Computed values

| Formula | Space group | Case | Theory | Remark | Result |
|---|---|---|---|---|---|
| titanium trialuminide | I4/mmm, No. 139 | free-standing 0.94 nm diameter [110] nanowire, D022 structure, 24 atoms per repeat, as Al18Ti6, 300 K, current along the wire | RPBE on rescaled r2SCAN geometries | not checked against measurements | ballistic conductance for a Fermi level shift of -0.2 eV 3.80 G₀; ballistic conductance for a Fermi level shift of -0.1 eV 3.51 G₀; ballistic conductance for a Fermi level shift of +0.1 eV 2.94 G₀; ballistic conductance for a Fermi level shift of +0.2 eV 3.37 G₀ |
| clean InAs(111)B-(2×2) surface | - | reaction AsH3(g) → AsH2* + H* (dissociative adsorption) at two atoms of one trimer (bare As and bare As), 1.92 nm² cell | HSE06-D3(BJ)//r2SCAN+rVV10 | not checked against measurements; other bonds change too | reaction energy relative to the separated reactants 1.00 eV |
| near-interface V_O, SiO<sub>2</sub> on the polar faces of Al<sub>0.25</sub>Ga<sub>0.75</sub>N | - | 1.0 Å into the amorphous SiO2 from interface 1, the metal face, (0001), of Al0.25Ga0.75N against SiO2, total charge +2, reaction: H in the O vacancy + H on a nearby anion → the vacancy + H2 | HISS | one path at one site in one model; the H2 is bound to the site; not checked against measurements | E<sub>a</sub>,fwd 0.97 eV; reverse energy barrier 0.09 eV; energy of reaction (final minus initial state) 0.88 eV |
| bare α-Al2O3(1-102) | - | ordered monolayer of the phosphonic acid C18H39O3P (R-PO(OH)2 → RPO3H* + H*, R = octadecyl, H* on a surface anion), 4.11 molecules per nm², 1 per cell | rev-vdW-DF2 | this kind of calculation missed its lab check | coating thickness t (highest atom of the surface before coating to highest atom of the monolayer, H ignored) 18.8 Å |
| ditantalum nitride | P-3m1, No. 164 | free-standing 0.47 nm diameter [2-1-10] nanowire, 4 atoms per repeat, as Ta2N2, 300 K, current along the wire | PBEsol on rescaled r2SCAN geometries | not checked against measurements | ballistic conductance for a Fermi level shift of -0.2 eV 1.99 G₀; ballistic conductance for a Fermi level shift of -0.1 eV 1.95 G₀; ballistic conductance for a Fermi level shift of +0.1 eV 1.25 G₀; ballistic conductance for a Fermi level shift of +0.2 eV 1.95 G₀ |
| cubic lanthanum oxide | Ia-3, No. 206 | Na<sub>i</sub> defect, with the pure elements as reservoirs | HSE | a lower state may be missing; not checked against measurements | formation energy (E<sub>F</sub> = E<sub>g</sub>/2) 0.11 eV; stable charge state q at midgap E<sub>F</sub> 1 e; formation energy (charge +1, Fermi level at VBM) -2.36 eV; formation energy (charge 0, Fermi level at VBM) 2.14 eV |
| β-Si3N4(0001) with 6.0 NH2 and 6.0 NH per nm² | - | etch step (*N)2(*NH)SiCl + HF(g) + H2O(g) → (*N)2SiClF···*NH2 + H2O(g) (HF adding across the Si-N back bond (to *NH), with H2O as the proton's relay), 1.50 nm² cell | rev-vdW-DF2//r2SCAN+rVV10 | not checked against measurements | co-adsorption energy of the two reactant molecules (negative if bound) -1.33 eV; reaction energy ΔE at the most favourable site found (isolated reactants to isolated products) 0.17 eV; E(adsorbed products) − E(separated reactants) 0.09 eV |
| low-cristobalite SiO<sub>2</sub>(101) carrying 4.9 single (Q³) SiOH groups per 100 Å² | - | reaction O-SiH3* + Me2NNH2 → O-SiH2(NHNMe2)* + H2 (co-reactant's ligand exchange; following O-H* + SiH3(NiPr2) → O-SiH3* + HNiPr2; the grafted Si is bonded to one O of the surface), 1.63 nm² cell | transition-state theory on HSE06-D3(BJ)//r2SCAN+rVV10 with a ωB97M-V cluster correction | r2SCAN+rVV10 missed its lab check on barriers | log10(k/s⁻¹) from the adsorbed state at 300 °C -2.4; log10(k/s⁻¹) from the adsorbed state at 400 °C -0.4 |
| oxygen vacancy near the HfO<sub>2</sub>/GaAs(110) interface | - | 0.8 Å into the amorphous HfO2 from interface 1, the upper (110) face of GaAs against HfO2, at a site bonded to 1 Ga + 2 Hf, Fermi level at the VBM of GaAs, against O2 molecules | HSE | one site in one model; not converged with the cell's size; not checked against measurements | formation energy (q = -1) 6.18 eV; formation energy (q = -2) 7.22 eV |
| second intermediate in the aqueous cleavage of the Si-O bond of Si(OH)2F-OH by H2F3⁻ | - | 3 further explicit waters, etchant at 1 mol/L, associative path; at this point: adduct | ωB97M-V/SMD//B3LYP-D4 | - | Wiberg bond index of the Si–O bond to the leaving group 0.42; net atomic charge of the silicon centre from intrinsic atomic orbitals 1.97 e; leaving O atom charge (IAO) -0.73 e |
| six-coordinated surface site of ScF<sub>3</sub>(100) | - | reaction Sc* + 3 F* + CH3OH(g) → Sc vacancy + ScF2(OCH3)(g) + HF(g) at a top Sc atom (originally bonded to 6 F), 1.62 nm² cell | HSE06-D3(BJ)//r2SCAN+rVV10 | r2SCAN+rVV10 missed its lab check on which materials etch; includes a rearrangement of the surface; the vacancy's form may be peculiar to r2SCAN+rVV10 | overall reaction energy per atom removed 5.53 eV |
| F-covered Si(100)-p(2×1) with all dimers doubly occupied (one F per dimer Si) | - | N atom (bonded to 2 C and Hf; N-C 1.45 Å, N-Hf 2.06 Å) of intact adsorbed HfCp(NMe2)3, coverage 0.85 per nm² | r2SCAN on r2SCAN+rVV10 geometries | partly dissociated, with a bond stretched by over 18%; at best metastable, as a reacted form is lower | atoms-in-molecules (AIM) charge on N in the ground state -1.28 e; final-state Bader charge of N, including the core-hole charge -1.20 e; adsorbate Bader electron gain in the core-hole state (overstates charge transfer) 0.14 |
| Si<sub>2</sub>N<sub>2</sub>O in the amorphous state | - | reaction Si-N + H2S → Si-SH + H-N of one molecule with one Si-N bond, at one 1.87 Å bond picked for a low transition state and for a low product, with the attacked Si bonded to 1 O and 3 N, and the leaving N to 3 Si at angles of 89° and 153° to the bond, with the molecule beside it, before it reacts | r2SCAN+rVV10 | a learned potential made the glass | net Bader charge of the silicon atom under attack 3.10 e; Bader charge on the leaving N atom -2.27 e; Bader effective charge of the S atom originating from the molecule 0.07 e; transferred-H Bader charge -0.04 e |
| zinc-blende Si<sub>0.5</sub>Ge<sub>0.5</sub> | - | Tc<sub>Si</sub> defect, an ordered alloy, charge 0, spin 1/2, about D2d symmetry, nucleus: Si with 4 Ge at 2.40 Å, 7.85 Å from the atom with the most spin, mean of 8 alike | DD-PBE0 on HSE06 geometries | the isotropic part lacks core polarization | ²⁹Si isotropic hyperfine coupling constant 0.60 MHz; A<sub>dip</sub>(²⁹Si) (A∥ = A<sub>iso</sub> + 2A_dip) 0.07 MHz |
| monoclinic HfO2 | P21/c | vacancy of Hf next to interstitial Li, charge -1, atom: Hf with 6 O at 2.04 to 2.21 Å, 3.7 Å from the defect | r²SCAN | - | QTAIM atomic charge of Hf in the ground state 2.61 e; change in Hf Bader charge relative to the perfect crystal -0.04 e |
| near-interface H_i at the GaN(1-100)/SiO<sub>2</sub> interface | - | 1.3 Å into the GaN from interface 2, bonded to 1 N at charge +1, bonded to 3 Ga at charge -1, Fermi level at the VBM of GaN, against H2 molecules | HISS | one site in one model; the H stays a proton, with its electrons on the stack's own atoms; not checked against measurements | formation energy (q = 0) 2.09 eV |